First-principles data

[r2SCAN+D3(BJ)-ATM] Na2ScAsS4 (P2/m) (remark: without LO-TO splitting): top optical phonon = 330 cm⁻¹
[r2SCAN] Ge1 O7 Sc2 Si1 (No. 8), -1.5% (001) biaxial strain (remark: without LO-TO splitting): top optical phonon = 1113 cm⁻¹
[r2SCAN] Ba1 O4 Sr1 (No. 65), -0.5% (100) biaxial strain (remark: without LO-TO splitting): top optical phonon = 933 cm⁻¹
[PBEsol] Ir4P4Te3S (R3) (remark: without LO-TO splitting): top optical phonon = 407 cm⁻¹
[PET-MAD-S 1.6 (machine-learned potential)] B1 Mo1 W1 (No. 63) (remark: without LO-TO splitting): top optical phonon = 598 cm⁻¹
[PBEsol] beta-PtO2, uniaxial strain ε = -4.5% along [001] (remark: without LO-TO splitting): top optical phonon = 703 cm⁻¹ [lab value: unstrained PtO2 (α, P-3m1): highest zone-centre phonon = 560 cm⁻¹ (Eg, highest of Raman-active modes only, Raman scattering)]
[r2SCAN+D3(BJ)] Al1 In3 N5 Sc1 (No. 160) (remark: without LO-TO splitting): top optical phonon = 754 cm⁻¹
[PET-OMAD-S (machine-learned potential)] I6 In2 La1 Na1 (No. 146) (remark: without LO-TO splitting): top optical phonon = 119 cm⁻¹
[PBEsol] C2 Ge3 Sn1 (No. 156), external pressure of 5 GPa (remark: without LO-TO splitting): top optical phonon = 667 cm⁻¹
[r2SCAN] WC-type TaC (remark: without LO-TO splitting): top optical phonon = 502 cm⁻¹
[rVV10] Pt1 S8 Sn1 Zr2 (No. 156) (remark: without LO-TO splitting): top optical phonon = 339 cm⁻¹
[HISS] Al3 Nb2 Ru1 (No. 166) (remark: without LO-TO splitting): top optical phonon = 531 cm⁻¹
[PBEsol] As2 La1 Ni1 Pd1 (No. 119) (remark: without LO-TO splitting): top optical phonon = 237 cm⁻¹
[PET-OMAD-S (machine-learned potential)] Cu2 Ir1 Mg6 (No. 164) (remark: without LO-TO splitting): top optical phonon = 322 cm⁻¹
[GFN1-xTB (tight binding)] As3 In4 Sb1 (No. 156) (remark: without LO-TO splitting): top optical phonon = 233 cm⁻¹
[PET-OMat-S (machine-learned potential)] Ti4CSb2P (P-3m1) (remark: without LO-TO splitting): top optical phonon = 497 cm⁻¹